Compound, Symmetry, Case, Method, Result
VGe2, "P6_222, no. 180", -, HSE, electronic density of states near the Fermi level (within about 0.2 eV) 0.434 states/eV per atom
BaAgNiAl5, C2/m, -1.5% uniaxial strain along [010], DFT-LDA, electronic density of states near the Fermi level (within about 0.4 eV) 0.328 states/eV per atom